Computed values

At the r²SCAN level, the (110) facet of PtAg3 (#221) shows a surface energy of 1.26 J/m². According to r²SCAN, the (101) surface of Ac2GaAlO6 (P4/mmm) has a surface energy of 1.57 J/m².